Computed values

compound	symmetry	system	theory	remark	total magnetic moment per atom [Bohr magnetons per atom]
Ni5Au3	I-4m2, No. 119	ferromagnetic order	DFT-r2SCAN	-	0.39
CuRu9Fe2	P4/mmm, No. 123	biaxially strained by -1.5% in the (001) plane	DFT (LDA)	-	0.00
NpSi2	C2/c, No. 15	biaxially strained by +1.5% in the (001) plane	DFT-PBEsol	-	0.00
Pb2Co2Ir2FeMn	P-4m2, No. 115	-	DFT-r2SCAN	-	1.38
Pd3Cr	I4/mmm, No. 139	under an applied pressure of 2.5 GPa	DFT-r2SCAN	-	0.84
Co2UGe2	I4/mmm, No. 139	-	DFT-HSE06	-	0.82
Al4Fe3Mn2	P-3m1, No. 164	under an applied pressure of 12 GPa	rVV10	-	0.66
VClBr3	Pmn21, No. 31	under an applied pressure of 2 GPa	rev-vdW-DF2	-	0.20
NiPt5Fe4	P4/mmm, No. 123	under an applied pressure of 1.5 GPa	DFT-PBEsol	-	1.36
MnMgBr6	P312, No. 149	-	DFT-PBEsol	-	0.38
Ti4Mn3Pd	P4/mmm	-	DFT-r2SCAN	doubtful	0.16
BiCoO3	Pm-3m, No. 221	-	LDA (VWN)	-	0.26
NiPtCo5Fe7	P4mm, No. 99	-	DFT-r2SCAN	-	2.19
NiPbF6	R-3	-	DFT-r2SCAN	-	0.25
AuRu2Co	P4/mmm, No. 123	-	BLYP+SOC	doubtful	0.22
Sn3VSe8	P-3m1, No. 164	biaxially strained by -2.25% in the (0001) plane	rev-vdW-DF2	-	0.09